r2SCAN+U predicts that monoclinic NiMnSc2O6 (#14) has a mean phonon frequency ⟨ω⟩ for Ni atoms of 242 cm-1, a mean phonon frequency ⟨ω⟩ for Mn atoms of 354 cm-1, a mean phonon frequency ⟨ω⟩ for Sc atoms of 259 cm-1 and a mean phonon frequency ⟨ω⟩ for O atoms of 451 cm-1.

r2SCAN+rVV10 predicts that AgInTeSe (I212121) has a mean phonon frequency ⟨ω⟩ for Ag atoms of 74 cm-1, a mean phonon frequency ⟨ω⟩ for In atoms of 118 cm-1, a mean phonon frequency ⟨ω⟩ for Te atoms of 111 cm-1 and a mean phonon frequency ⟨ω⟩ for Se atoms of 143 cm-1.

r²SCAN predicts that Zn2GeAs4 (Pnma) has a mean phonon frequency ⟨ω⟩ for Zn atoms of 131 cm-1, a mean phonon frequency ⟨ω⟩ for Ge atoms of 192 cm-1 and a mean phonon frequency ⟨ω⟩ for As atoms of 172 cm-1.

r²SCAN predicts that orthorhombic Cu3VTe2Se2 (#35) has a mean phonon frequency ⟨ω⟩ for Cu atoms of 143 cm-1, a mean phonon frequency ⟨ω⟩ for V atoms of 278 cm-1, a mean phonon frequency ⟨ω⟩ for Te atoms of 122 cm-1 and a mean phonon frequency ⟨ω⟩ for Se atoms of 163 cm-1.

r²SCAN gives SrAlIO6 (P-31c) a mean phonon frequency ⟨ω⟩ for Sr atoms of 131 cm-1, a mean phonon frequency ⟨ω⟩ for Al atoms of 420 cm-1, a mean phonon frequency ⟨ω⟩ for I atoms of 285 cm-1 and a mean phonon frequency ⟨ω⟩ for O atoms of 483 cm-1.

r2SCAN+U predicts that In2VO5 (Pna21) has a mean phonon frequency ⟨ω⟩ for In atoms of 161 cm-1, a mean phonon frequency ⟨ω⟩ for V atoms of 326 cm-1 and a mean phonon frequency ⟨ω⟩ for O atoms of 427 cm-1.

r²SCAN gives orthorhombic CuMnHfSe4 (#74) a phonon band centre of 137 cm-1, a first-moment Debye temperature of 263 K, a maximum phonon gap width Δω_max of 0 cm-1, an E_ZPE of 25.5 meV per atom and a constant-volume specific heat (Cv, 298 K) of 0.273 J/(g K).

r²SCAN gives trigonal CaPtTeO6 (#149) a mean phonon frequency ⟨ω⟩ for Ca atoms of 206 cm-1, a mean phonon frequency ⟨ω⟩ for Pt atoms of 203 cm-1, a mean phonon frequency ⟨ω⟩ for Te atoms of 255 cm-1 and a mean phonon frequency ⟨ω⟩ for O atoms of 480 cm-1.

r²SCAN predicts that Ba3Mo2O9 (R-3c) has a mean phonon frequency ⟨ω⟩ for Ba atoms of 91 cm-1, a mean phonon frequency ⟨ω⟩ for Mo atoms of 261 cm-1 and a mean phonon frequency ⟨ω⟩ for O atoms of 408 cm-1.

r²SCAN predicts that orthorhombic Gd5Y3O12 (#24) has a mean phonon frequency ⟨ω⟩ for Gd atoms of 146 cm-1, a mean phonon frequency ⟨ω⟩ for Y atoms of 192 cm-1 and a mean phonon frequency ⟨ω⟩ for O atoms of 390 cm-1.

r²SCAN gives Ag3Mg4F12 (Im-3) a mean phonon frequency ⟨ω⟩ for Ag atoms of 103 cm-1, a mean phonon frequency ⟨ω⟩ for Mg atoms of 336 cm-1 and a mean phonon frequency ⟨ω⟩ for F atoms of 270 cm-1.

r²SCAN predicts that rhombohedral NaTlS2 (#166) has a mean phonon frequency ⟨ω⟩ for Na atoms of 145 cm-1, a mean phonon frequency ⟨ω⟩ for Tl atoms of 74 cm-1 and a mean phonon frequency ⟨ω⟩ for S atoms of 193 cm-1.

r²SCAN predicts that Li4Sr3Ge2N6 (C2/m) has a mean phonon frequency ⟨ω⟩ for Li atoms of 426 cm-1, a mean phonon frequency ⟨ω⟩ for Sr atoms of 125 cm-1, a mean phonon frequency ⟨ω⟩ for Ge atoms of 260 cm-1 and a mean phonon frequency ⟨ω⟩ for N atoms of 443 cm-1.

r2SCAN+rVV10 gives monoclinic ordered ZnSnAs1.5P0.5 (#5) a mean phonon frequency ⟨ω⟩ for Zn atoms of 149 cm-1, a mean phonon frequency ⟨ω⟩ for Sn atoms of 138 cm-1, a mean phonon frequency ⟨ω⟩ for As atoms of 177 cm-1 and a mean phonon frequency ⟨ω⟩ for P atoms of 292 cm-1.

r²SCAN predicts that monoclinic ordered Cs0.75Li0.25F (#12) has a mean phonon frequency ⟨ω⟩ for Cs atoms of 64 cm-1, a mean phonon frequency ⟨ω⟩ for Li atoms of 444 cm-1 and a mean phonon frequency ⟨ω⟩ for F atoms of 180 cm-1.

r²SCAN gives triclinic PrB2O4Cl (#2) a mean phonon frequency ⟨ω⟩ for Pr atoms of 127 cm-1, a mean phonon frequency ⟨ω⟩ for B atoms of 910 cm-1, a mean phonon frequency ⟨ω⟩ for O atoms of 539 cm-1 and a mean phonon frequency ⟨ω⟩ for Cl atoms of 159 cm-1.

r2SCAN+rVV10 gives hexagonal SrSb (#189) a mean phonon frequency ⟨ω⟩ for Sr atoms of 106 cm-1 and a mean phonon frequency ⟨ω⟩ for Sb atoms of 96 cm-1.

r²SCAN predicts that rhombohedral Na5Sn2 (#166) has a mean phonon frequency ⟨ω⟩ for Na atoms of 128 cm-1 and a mean phonon frequency ⟨ω⟩ for Sn atoms of 76 cm-1.

r²SCAN gives columbite-type ZnV2O6 a mean phonon frequency ⟨ω⟩ for Zn atoms of 162 cm-1, a mean phonon frequency ⟨ω⟩ for V atoms of 353 cm-1 and a mean phonon frequency ⟨ω⟩ for O atoms of 456 cm-1.

r2SCAN+U gives trigonal Ba3MnSb2O6 (#164) a phonon band centre of 223 cm-1, a first-moment Debye temperature of 429 K, a maximum phonon gap width Δω_max of 41 cm-1, an E_ZPE of 41.5 meV per atom and a constant-volume specific heat (Cv, 298 K) of 0.329 J/(g K).

r²SCAN gives orthorhombic NaZnF3 (#62) a mean phonon frequency ⟨ω⟩ for Na atoms of 184 cm-1, a mean phonon frequency ⟨ω⟩ for Zn atoms of 197 cm-1 and a mean phonon frequency ⟨ω⟩ for F atoms of 268 cm-1.

r²SCAN gives monoclinic Gd2Si2O7 (#14) a mean phonon frequency ⟨ω⟩ for Gd atoms of 136 cm-1, a mean phonon frequency ⟨ω⟩ for Si atoms of 588 cm-1 and a mean phonon frequency ⟨ω⟩ for O atoms of 477 cm-1.

r2SCAN+rVV10 predicts that AgInSnSe4 (Imma) has a phonon band centre of 129 cm-1, a first-moment Debye temperature of 247 K, a maximum phonon gap width Δω_max of 0 cm-1, an E_ZPE of 23.9 meV per atom and a constant-volume specific heat (Cv, 298 K) of 0.256 J/(g K).

r2SCAN+rVV10 predicts that Y2Te2S (Ibam) has a phonon band centre of 139 cm-1, a first-moment Debye temperature of 266 K, a maximum phonon gap width Δω_max of 0 cm-1, an E_ZPE of 25.8 meV per atom and a constant-volume specific heat (Cv, 298 K) of 0.256 J/(g K).